| Crystal | Space group | Case | Theory | Remark | Result |
|---|---|---|---|---|---|
| WMoGeSi<sub>3</sub>(0 1 0) surface | No. 63 | t<sub>film</sub> = 7.9 Å | MACE-MPA-0 (machine-learned potential) | - | surface energy 1.99 J/m2 |
| GaAlTeS | P3m1 | Sb substituting for Te, 1 in 9 | HSE06+D3(BJ) | doubtful: the k-mesh, or the interpolation on it, may be too coarse | computed widest gap near the Fermi level 0.749 eV; net spin moment of the cell 1 μB; largest spin moment on one atom 0.220 μB |
| La-Pd-Zn compound La<sub>2</sub>Pd<sub>3</sub>Zn<sub>6</sub> | No. 189 | (10-10) surface, t<sub>film</sub> = 19.8 Å | HSE06 | - | work function 3.48 eV |
| strontium calcium selenide SrCa<sub>5</sub>Se<sub>6</sub> | No. 12 | (0 1 0) surface, t<sub>film</sub> = 6.3 Å | r²SCAN+D3(BJ) | - | electron affinity 2.68 eV |
| spinel titanium disulfide | - | Ca replacing Ti, 1 in every 16 substituted | vdW-DF2 | doubtful: it includes the strain energy of another functional's geometry | substitution energy 0.83 eV |
| Li2FeCoO4 | Imm2 | - | N12 | doubtful: it includes the strain energy of another functional's geometry | formation energy -1.48 eV/atom |
| Sc-Zn compound ScZn<sub>2</sub> | No. 189 | neutral Sc vacancy defect, 27-site supercell, μ_Sc at the Sc-rich limit | r2SCAN | - | formation energy 2.71 eV |
| palladium nickel germanide Pd<sub>3</sub>Ni<sub>4</sub>Ge<sub>4</sub> | No. 44 | Al replacing Ge (9-fold site), 1 in every 12 substituted | rev-vdW-DF2 | - | density of states within about 0.4 eV of the Fermi level 0.444 states/eV per atom |
| PbGe<sub>3</sub>Te<sub>12</sub> | No. 139 | - | PET-MAD-S 1.6 (machine-learned potential) | - | volume 30.8 Å³/atom |
| fluorite-type PtAl2 | Fm-3m | Li substituting for Pt, 1 in 16 | PBEsol | - | density of states within about 0.4 eV of the Fermi level 0.372 states/eV per atom |
| barium chromium sulfide BaCrS<sub>2</sub> | No. 129 | Cs replacing Ba, 1 in every 8 substituted | HSE06 | - | computed widest gap near the Fermi level 1.044 eV; computed gap between filled and empty levels 1.044 eV; net spin moment of the cell 1 μB; largest spin moment on one atom 3.511 μB |
| Hf-Zr-Ag compound HfZrAg | No. 129 | (1 0 0) surface, t<sub>film</sub> = 6.2 Å | HSE12 | - | density of states within about 0.2 eV of the Fermi level 0.568 states/eV per atom |
| In<sub>2</sub>Ga<sub>6</sub>As<sub>5</sub>Sb<sub>3</sub> | No. 156 | S replacing As (site 3 of 5), 1 in every 15 substituted | r²SCAN+D3(BJ) | doubtful: it includes the strain energy of another functional's geometry | substitution energy 0.32 eV |
| strontium lanthanum oxide SrLaO | No. 2 | neutral Sr vacancy defect (12-fold site), 36 atoms per supercell | PBEsol | - | density of states within about 0.4 eV of the Fermi level 1.010 states/eV per atom |
| VFe6Ir | P4/mmm | neutral Ir-on-Fe antisite (site 2 of 3), 32-atom cell | r2SCAN | doubtful | density of states within about 0.4 eV of the Fermi level 0.477 states/eV per atom; spin polarisation near the Fermi level -12.72 %; net spin moment of the cell 57.91 μB; largest spin moment on one atom 2.896 μB |
| rubidium silver gold hydride Rb<sub>2</sub>AgAuH<sub>6</sub> | No. 139 | - | PBEsol | - | volume 15.1 Å³/atom |
| Ca<sub>2</sub>NiTe<sub>4</sub>O<sub>10</sub>Cl<sub>2</sub> | No. 2 | Sb replacing Te (4-fold site), 1 in every 8 substituted | r2SCAN | doubtful: the cell isn't fully relaxed | substitution energy 0.09 eV |
| Ti2GaN | P63/mmc | Hf substituting for Ti, 1 in 16 | HSE06 | - | substitution energy 0.54 eV |
| CoCu7 | P21/m | (010) surface, 6.2 Å film | HSEsol | - | density of states within about 0.2 eV of the Fermi level 0.250 states/eV per atom; spin polarisation near the Fermi level 1.04 % |
| HfSn<sub>2</sub>S<sub>4</sub>Se<sub>2</sub> | No. 12 | isolated sheet, 2-layer | LDA | - | electron affinity 5.86 eV |
| MgY2GeO6 | R-3 | (11-20) surface, 10.8 Å film | vdW-DF3-opt1 | - | ionization energy 6.48 eV |
| La2Fe4AsPN2 | Amm2 | - | r2SCAN | - | volume 15.2 Å³/atom |
| barium scandium palladium antimonide Ba<sub>2</sub>ScPd<sub>4</sub>Sb<sub>3</sub> | No. 115 | neutral Pd vacancy defect (site 2 of 3), supercell size: 30 atoms, reference: pure elements | MACE-MPA-0 (machine-learned potential) | - | formation energy 1.08 eV |
| InGa3Al4N8 | P3m1 | Ge substituting for Al (site 4 of 4), 1 in 12 | r2SCAN | - | substitution energy 4.04 eV |
| BiInRb2I6 | Fm-3m | - | evGW@r²SCAN | - | computed band gap 1.16 eV |
| lanthanum rhodium gallium silicide La<sub>2</sub>Rh<sub>3</sub>GaSi<sub>4</sub> | No. 115 | neutral interstitial Si, supercell size: 30 atoms, reference: pure elements | MACE-MPA-0 (machine-learned potential) | - | formation energy 1.50 eV |
| Na3Ba3SbBi2 | P31m | - | HSE06 | - | computed widest gap near the Fermi level 1.112 eV; computed gap between filled and empty levels 1.112 eV |
| SrGa<sub>2</sub>S<sub>2</sub>Se<sub>2</sub> | No. 66 | neutral Ga vacancy defect, supercell size: 42 atoms, reference: pure elements | HSE06 | - | formation energy 4.81 eV |
| barium iron silicide BaFeSi<sub>3</sub> | No. 107 | - | PBEsol+DMFT | - | largest lasting moment of a d shell in the paramagnet 0.583 μB; largest instantaneous moment of a d shell 1.786 μB; mass enhancement of the quasiparticles 1.484 |
| strontium magnesium hydride SrMgH<sub>4</sub> | No. 36 | - | HSE06 | - | computed band gap 3.71 eV |
| Ba2CdB2O6 | C2/m | (100) surface, 8.5 Å film | HSE06 | - | ionization energy 5.10 eV |
| NaAg3TiTe4 | P-43m | Hg substituting for Ag, 1 in 12 | MS1 | - | net spin moment of the cell 1 μB; largest spin moment on one atom 0.504 μB |